First-principles data

(011)-oriented monoclinic barium ruthenium oxide BaRuO4 surface in P2_1/c, monoclinic, terminated by O over O and BaRu, from the bulk band edges / r2SCAN / ionization potential (IP) 5.3 eV
theta-CuAl2 in I4/mcm, dilute Bi solute / r2SCAN (remark: it replaces Al) / heat of solution ΔH_sol at the solubility limit 1.63 eV / volume change ΔV 15.3 Å³ per solute atom
La3SiN4F in Pnma, (010) surface, ending in La over N / r2SCAN / outward displacement of the outermost La atoms relative to the slab centre 0.01 Å
IrV3O9 in C2/c, (001) surface, ending in half a plane of IrO over O / r2SCAN+U / outward displacement of the outermost O atoms relative to the slab centre -0.72 Å / outward displacement of the outermost Ir atoms relative to the slab centre -0.89 Å
alpha-CaN2Si, Si-site Al, site 8c at 0.18 0.23 0.44 / HSE06 (remark: further charges may be stable) / (-1/0) charge transition level above the VBM 0.44 eV / (-1/0) charge transition level below the CBM 4.30 eV
PrNi2P2 in I4/mmm / r2SCAN / minimum Ni–P interatomic distance 2.28 Å / minimum Pr–P interatomic distance 3.07 Å
(11-1)-oriented monoclinic As3SbSi2Zn2 surface in C2, monoclinic, terminated by ZnSiSbAs over SiAs, from the bulk band edges / HSE06 / E_vac − E_CBM 3.9 eV
(010)-oriented monoclinic AlPO4·2H2O surface in P2_1/c, monoclinic, terminated by H over O and OH, from the bulk band edges / r2SCAN / ionization potential (IP) 7.8 eV
CaRu2As2 in I4/mmm / r2SCAN / minimum Ru–As interatomic distance 2.41 Å / minimum Ca–As interatomic distance 3.26 Å
infinite-layer CaCuO2, neutral missing O atom, O-rich / r2SCAN / formation enthalpy 2.6 eV
sinoite (N2OSi2), complex formed by Si-site B and Si-site P / PBE0 (remark: some electrons of B_Si–P_Si(-4) may be the host's own; B_Si–P_Si(-4) may not be converged; the host may rearrange around B_Si–P_Si(-4); some electrons of P_Si(-3) may be the host's own) / pair binding energy (positive = bound) for (B_Si–P_Si)^{-4} from B_Si^{-1} + P_Si^{-3} -1.16 eV
zinc blende AsB, As-on-B antisite defect, in the growth that favours it most / r2SCAN with HSE06 band edges (remark: further charges may be stable) / defect formation energy at the valence band maximum (q = +2) 1.96 eV / defect formation energy at the valence band maximum (q = +1) 2.69 eV / defect formation energy at the valence band maximum (q = 0) 3.94 eV